Computed values

hcp Al (P63/mmc), (10-11) surface, 6.5 Å film
functional: r²SCAN
⟨d$_{NN}$⟩: 2.799 Å
extent of the slab's atomic coordinates along the surface normal: 4.617 Å
closest atom–atom distance: 2.790 Å

(001) Pd$_{3}$CuZn surface (Cmcm), 4.0 Å thick layer
functional: r²SCAN
⟨d$_{NN}$⟩: 2.536 Å
extent of the slab's atomic coordinates along the surface normal: 2.098 Å
closest atom–atom distance: 2.525 Å

(100) VAu$_{3}$ surface (P4/nmm), 4.7 Å thick layer
functional: r²SCAN
⟨d$_{NN}$⟩: 2.619 Å
extent of the slab's atomic coordinates along the surface normal: 3.572 Å
closest atom–atom distance: 2.090 Å

Fe6Co2N (I4/mmm), (101) surface, 16.5 Å film
functional: r²SCAN
⟨d$_{NN}$⟩: 2.044 Å
extent of the slab's atomic coordinates along the surface normal: 15.35 Å
closest atom–atom distance: 1.820 Å

Ag3Zn3Ga2 (C2/m), (010) surface, 8.5 Å film
functional: r²SCAN
⟨d$_{NN}$⟩: 2.604 Å
extent of the slab's atomic coordinates along the surface normal: 7.057 Å
closest atom–atom distance: 2.521 Å

ZrSnS$_{2}$Se$_{2}$ (Pmn2$_{1}$), atomically thin sheet, 1-layer-thick film
functional: rVV10
⟨d$_{NN}$⟩: 2.578 Å
distance between the outermost atomic planes: 3.180 Å
a-axis lattice constant: 3.768 Å
b: 6.752 Å

(100) CaCuSn surface (P4/nmm), 6.7 Å thick layer
functional: r²SCAN
⟨d$_{NN}$⟩: 2.751 Å
extent of the slab's atomic coordinates along the surface normal: 4.699 Å
closest atom–atom distance: 2.598 Å

(010) ordered Bi$_{2}$S$_{2.5}$Se$_{0.5}$ surface (C2/m), 6.1 Å thick layer
functional: r²SCAN
⟨d$_{NN}$⟩: 2.590 Å
extent of the slab's atomic coordinates along the surface normal: 6.285 Å
closest atom–atom distance: 2.511 Å

(100) In$_{2}$Ga$_{2}$BAs$_{5}$ surface (I$\bar{4}$m2), 4.0 Å thick layer
functional: r²SCAN
⟨d$_{NN}$⟩: 2.331 Å
extent of the slab's atomic coordinates along the surface normal: 4.866 Å
closest atom–atom distance: 1.995 Å

(110) ScTiIrNi surface (F$\bar{4}$3m), 4.4 Å thick layer
functional: r²SCAN
⟨d$_{NN}$⟩: 2.486 Å
extent of the slab's atomic coordinates along the surface normal: 2.747 Å
closest atom–atom distance: 2.446 Å

Hf4C2AsS (P-6m2), (11-20) surface, 8.4 Å film
functional: r²SCAN
⟨d$_{NN}$⟩: 2.317 Å
extent of the slab's atomic coordinates along the surface normal: 7.611 Å
closest atom–atom distance: 2.176 Å

(010) InGaAlSb$_{3}$ surface (Amm2), 8.7 Å thick layer
functional: GGA-PBEsol
⟨d$_{NN}$⟩: 2.797 Å
extent of the slab's atomic coordinates along the surface normal: 6.526 Å
closest atom–atom distance: 2.704 Å

(001) YCoGe$_{2}$ surface (Cmcm), 6.1 Å thick layer
functional: GGA-PBEsol
⟨d$_{NN}$⟩: 2.486 Å
extent of the slab's atomic coordinates along the surface normal: 4.323 Å
closest atom–atom distance: 2.298 Å

Ga5AlN3Sb3 (Cm), (010) surface, 5.6 Å film
functional: HSE
⟨d$_{NN}$⟩: 2.062 Å
extent of the slab's atomic coordinates along the surface normal: 4.866 Å
closest atom–atom distance: 1.856 Å

(001) LiLaGe$_{2}$ surface (Pnma), 16.2 Å thick layer
functional: r²SCAN
⟨d$_{NN}$⟩: 2.701 Å
extent of the slab's atomic coordinates along the surface normal: 15.04 Å
closest atom–atom distance: 2.530 Å

MnCr2WO8 (Cmmm), (100) surface, 9.5 Å film
functional: r²SCAN
remark: not the ground state
⟨d$_{NN}$⟩: 1.869 Å
extent of the slab's atomic coordinates along the surface normal: 8.944 Å
closest atom–atom distance: 1.778 Å

(010) Ba$_{2}$GeNAs surface (P2$_{1}$/m), 6.3 Å thick layer
functional: HSE
⟨d$_{NN}$⟩: 2.303 Å
extent of the slab's atomic coordinates along the surface normal: 4.813 Å
closest atom–atom distance: 1.727 Å

MgGa (P-6m2), (11-20) surface, 4.7 Å film
functional: r²SCAN
⟨d$_{NN}$⟩: 2.779 Å
extent of the slab's atomic coordinates along the surface normal: 3.175 Å
closest atom–atom distance: 2.757 Å

(110) Heusler NbCo$_{2}$Ga surface, 6.2 Å thick layer
functional: GGA-PBEsol
⟨d$_{NN}$⟩: 2.457 Å
extent of the slab's atomic coordinates along the surface normal: 4.306 Å
closest atom–atom distance: 2.404 Å

BaIrGa2 (R-3m), (10-10) surface, 12.3 Å film
functional: r²SCAN
⟨d$_{NN}$⟩: 2.693 Å
extent of the slab's atomic coordinates along the surface normal: 11.33 Å
closest atom–atom distance: 2.352 Å

(10$\bar{1}$0) Zr$_{2}$N surface (P$\bar{3}$m1), 14.1 Å thick layer
functional: r²SCAN
⟨d$_{NN}$⟩: 2.240 Å
extent of the slab's atomic coordinates along the surface normal: 12.83 Å
closest atom–atom distance: 2.128 Å

Ta2Rh3 (Fdd2), (010) surface, 9.8 Å film
functional: r²SCAN
⟨d$_{NN}$⟩: 2.525 Å
extent of the slab's atomic coordinates along the surface normal: 8.878 Å
closest atom–atom distance: 2.399 Å

(11$\bar{2}$0) HfZr$_{2}$N surface (R$\bar{3}$m), 4.8 Å thick layer
functional: r²SCAN
⟨d$_{NN}$⟩: 2.342 Å
extent of the slab's atomic coordinates along the surface normal: 3.118 Å
closest atom–atom distance: 2.072 Å

(100) VCoGe surface (Pnma), 11.9 Å thick layer
functional: r²SCAN
⟨d$_{NN}$⟩: 2.321 Å
extent of the slab's atomic coordinates along the surface normal: 10.37 Å
closest atom–atom distance: 2.244 Å